Simulation summary

| formula | symmetry | functional | ΔE_mix vs. F222 Sr4SiGeO8 and F222 Ca4SiGeO8 [meV per atom] |
|---|---|---|---|
| ordered Sr1.5Ca0.5Si0.5Ge0.5O4 | C2 | r²SCAN+D3(BJ) | 9.085 |
| ordered Sr0.5Ca1.5Si0.5Ge0.5O4 | C2 | BLYP+D3(BJ) | 3.098 |